compound & space group & case & method & remark & mean inverse phonon lifetime at 0.5 THz from defect-induced force-constant changes alone [ns⁻¹] & mean inverse phonon lifetime at 1 THz from defect-induced force-constant changes alone [ns⁻¹] & mean inverse phonon lifetime at 1.5 THz from defect-induced force-constant changes alone [ns⁻¹] & mean inverse phonon lifetime at 2 THz from defect-induced force-constant changes alone [ns⁻¹] \\
\hline
ZnInGaO$_{4}$ & R3m, No. 160 & $\mathrm{P_{In}}$, ordered model, q = +2, n$_{def}$ = 1×10²⁰ cm⁻³, without phonon-carrier scattering & r2SCAN + T-matrix and Boltzmann transport & this method missed its lab check on dopants that give free carriers; the defect's scattering is probably a little low; the real, disordered material conducts heat much less well & 0.033 & 0.54 & 2.8 & 12 \\